| crystal | system | theory | remark | decimal log of the ratio of uptake rates on TiSi2(001) and on SiO2 at 150 °C | decimal log of the ratio of uptake rates on TiSi2(001) and on SiO2 at 250 °C | decimal log of the ratio of uptake rates on TiSi2(001) and on SiO2 at 350 °C |
|---|---|---|---|---|---|---|
| bare (001) face of TiSi2 in the C54 structure versus a-SiO2 with an areal OH density of 4.1 nm⁻² | initial uptake of tetraisopropoxohafnium with no inhibitor, precursor partial pressure 10 Pa | transition-state theory on rev-vdW-DF2//r2SCAN+rVV10 (no better than guessing on published processes) | this method missed its lab check on sticking probabilities; first steps on ideal surfaces, not a film's selectivity; one patch of a glass that a learned potential made; the slab has a lower form; this approach missed its lab check on selectivity; uptake on TiSi2(001) may be too high | 0.0 | 0.0 | 0.2 |